First-principles data

Crystal & Case & Functional & r_min(Y–B) [angstrom] & E_def(sheet) [eV] \\
\hline
one Y atom on free-standing monolayer h-BN with a four-atom hole (one N and its three neighbours) whose 6 rim atoms each carry one H & at the transition state for passing through & r2SCAN+rVV10 & 2.67 & 1.94 \\